Formula, Symmetry, System, measured, Functional, Result
delafossite CuGaO2, R-3m, -, "a = 2.977, c = 17.171 Å (delafossite)", HSE, a-axis length 2.984 Å; c-axis lattice parameter 17.17 Å
Ag1 Al1 O8 Se2, C2/m, "In_Al defect, substituted fraction x = 1/4", -, r²SCAN, a-axis length 8.200 Å; unit-cell parameter b 5.383 Å; c-axis lattice parameter 7.286 Å; average distance from the dopant site to its 6 nearest neighbors 2.127 Å; lattice volume change on a per-atom basis 3.241 %
As2 In8 P3 Sb3, Cm, "S_P defect (site 1 of 3), substituted fraction x = 1/9", -, r²SCAN, a-axis length 7.636 Å; unit-cell parameter b 4.408 Å; c-axis lattice parameter 28.71 Å; average distance from the dopant site to its 4 nearest neighbors 2.718 Å; lattice volume change on a per-atom basis 0.694 %
K1 Rh1 Se2, P-3m1, -, -, HSE, a-axis length 3.816 Å; c-axis lattice parameter 7.281 Å; ρ_calc 5.425 g cm⁻³; mean NN distance 2.706 Å; smallest interatomic separation 2.517 Å
Ge6 Hf5 Mo5, P321, "Si_Ge defect (next to 2 Ge, 5 Hf and 4 Mo), substituted fraction x = 1/12", -, r²SCAN, a-axis length 7.714 Å; c-axis lattice parameter 5.288 Å; average distance from the dopant site to its 11 nearest neighbors 2.774 Å; lattice volume change on a per-atom basis -0.319 %
S2 Se1 Si1 Y4, P2/m, -, -, r²SCAN, a-axis length 6.924 Å; unit-cell parameter b 4.015 Å; c-axis lattice parameter 7.003 Å; lattice parameter β (conventional cell) 109.4 deg
Ca5Ge3, I4/mcm, "Al substituting for Ge (9-fold site), 1 in 12", -, r²SCAN, a-axis length 7.719 Å; c-axis lattice parameter 14.83 Å; avg. dopant–NN distance 2.469 Å; lattice volume change on a per-atom basis 0.867 %
hexagonal tungsten carbide, P-6m2, "Mg_W defect, 4.17% Mg doping", -, r²SCAN, a-axis length 2.920 Å; c-axis lattice parameter 2.830 Å; average distance from the dopant site to its 6 nearest neighbors 2.294 Å; lattice volume change on a per-atom basis 0.366 %
Pd1 Sb1 Ti6, Pm-3, -, -, r²SCAN, a-axis length 5.120 Å
YVO4, C2/c, "W substituting for Y, 1 in 4", -, r²SCAN, a-axis length 6.709 Å; unit-cell parameter b 10.84 Å; c-axis lattice parameter 4.819 Å; average distance from the dopant site to its 8 nearest neighbors 2.084 Å; lattice volume change on a per-atom basis -6.845 %
kesterite Cu2ZnSnSe4, I-4, "Mg substituting for Sn, 1 in 5", -, r²SCAN, a-axis length 5.680 Å; c-axis lattice parameter 11.38 Å; average distance from the dopant site to its 4 nearest neighbors 2.556 Å; lattice volume change on a per-atom basis -0.661 %
Ag1 Al9 Cu1 Pt1, P4mm, -, -, r²SCAN, a-axis length 2.814 Å; c-axis lattice parameter 23.30 Å
Al1 Cu2 Ga1 Se4, I-42m, "Sn_Al defect, substituted fraction x = 1/5", -, r²SCAN, a-axis length 5.595 Å; c-axis lattice parameter 11.31 Å; average distance from the dopant site to its 4 nearest neighbors 2.716 Å; lattice volume change on a per-atom basis 2.109 %
Cd1 Cu2 O4, I4_1/a, "In_Cd defect, substituted fraction x = 1/4", -, r²SCAN, a-axis length 5.601 Å; c-axis lattice parameter 9.405 Å; average distance from the dopant site to its 8 nearest neighbors 2.316 Å; lattice volume change on a per-atom basis -1.134 %
Ag1 Ba2 In3 Sn4, P-4m2, -, -, r²SCAN, a-axis length 5.145 Å; c-axis lattice parameter 11.46 Å
SrCu2GeSe4, Ama2, "B substituting for Ge, 1 in 4", -, r²SCAN, a-axis length 10.58 Å; unit-cell parameter b 10.84 Å; c-axis lattice parameter 6.504 Å; average distance from the dopant site to its 4 nearest neighbors 2.097 Å; lattice volume change on a per-atom basis -2.487 %
Ca1 Ni4 Si2, I4/mcm, -, -, r²SCAN, a-axis length 7.218 Å; c-axis lattice parameter 7.166 Å; ρ_calc 5.890 g cm⁻³; mean NN distance 2.417 Å; smallest interatomic separation 2.327 Å
C1 N2 Ti1 Zr2, P3m1, "Hf_Zr defect (next to 3 C and 3 N), substituted fraction x = 1/8", -, r²SCAN, a-axis length 3.202 Å; c-axis lattice parameter 7.770 Å; average distance from the dopant site to its 6 nearest neighbors 2.280 Å; lattice volume change on a per-atom basis -0.447 %
Sc5Se4S, I4/m, -, -, r²SCAN, a-axis length 8.584 Å; c-axis lattice parameter 5.404 Å
rutile-type silica, -, "Li_Si defect, substituted fraction x = 1/8", -, r²SCAN, a-axis length 4.214 Å; c-axis lattice parameter 2.694 Å; average distance from the dopant site to its 6 nearest neighbors 1.907 Å; lattice volume change on a per-atom basis 2.291 %
2H-ScCuO2, P6_3/mmc, "Ir_Cu defect, substituted fraction x = 1/8", -, r²SCAN, a-axis length 3.222 Å; c-axis lattice parameter 11.42 Å; average distance from the dopant site to its 2 nearest neighbors 1.892 Å; lattice volume change on a per-atom basis 0.957 %
C1 Si5, P-4m2, "B_C defect, substituted fraction x = 1/8", -, r²SCAN, a-axis length 3.586 Å; c-axis lattice parameter 15.40 Å; average distance from the dopant site to its 4 nearest neighbors 2.081 Å; lattice volume change on a per-atom basis 0.639 %
BaPd6Ge4, P-6m2, "Zn substituting for Ge (9-fold site), 1 in 12", -, r²SCAN, a-axis length 7.288 Å; c-axis lattice parameter 4.129 Å; average distance from the dopant site to its 9 nearest neighbors 2.626 Å; lattice volume change on a per-atom basis -0.296 %
Mg1 Pd5 Te1, P4/mmm, "I_Te defect, substituted fraction x = 1/4", -, r²SCAN, a-axis length 4.030 Å; c-axis lattice parameter 7.370 Å; average distance from the dopant site to its 8 nearest neighbors 2.712 Å; lattice volume change on a per-atom basis 0.767 %